NiCuIn in P3m1 / PBEsol / volume 13.9 A^3/atom
Zn₄ZrSb₂As₂ in P4/mmm, (001) plane strained biaxially by -3% / r2SCAN / volume 21.6 A^3/atom
ordered Ca₀.₅Ba₀.₅O₂ in P2₁/c / r2SCAN+D4 / harmonic average of the effective mass of holes over crystal directions 1.312 mₑ
Pb₂Ti₂P₃Cl₃ in P6̄m2 / PET-MAD-S 1.6 (machine-learned potential) / volume 21.0 A^3/atom
willemite-II Si₃N₄, ε_biax = +3% in the (001) plane, all other strains zero / PBEsol (remark: doubtful) / conduction-band effective mass 0.67 mₑ; vs observed: Si3N4 (amorphous): electron mass 0.5 m_e (film, approximate value)
NaBiO3 in R3c, on the lattice of NaNbO3 / PBEsol / computed direct gap E_g,dir 0.940 eV
SnReS₃Se in P3m1, P = 1.5 GPa / rVV10 / volume 21.3 A^3/atom
WCo₂Al in P4/mmm / MACE-MPA-0 (machine-learned potential) / shear modulus (VRH average) 124.1 GPa / modulus of elasticity (Hill average) 321.4 GPa / elastic stiffness coefficient c11 400.6 GPa / elastic stiffness coefficient c12 169.2 GPa / elastic stiffness coefficient c13 202.5 GPa / elastic stiffness coefficient c33 396.1 GPa
GdRu₂Fe₂Ge₂ in Pnnm / PBE+U / volume 15.6 A^3/atom
ordered Sc₀.₅In₀.₅N in P3̄m1, uniaxial [0001] strain of -1.2% / PBE / elastic strain energy 1.872 meV atom⁻¹ / uniaxial tensile stress (negative in compression) -3.885 GPa
Sr₂ZrSnO₆ in C2/m / PBE / D_calc 5.751 g cm⁻³ / mean nearest-neighbour (NN) spacing 2.174 Å / a 10.04 Å / lattice parameter b 5.818 Å / c-axis lattice parameter 5.835 Å / lattice parameter β (conventional cell) 125.4 °
Ga₄Al₂NAs₅ in P3m1 / MACE-MPA-0 (machine-learned potential) / volume 21.6 A^3/atom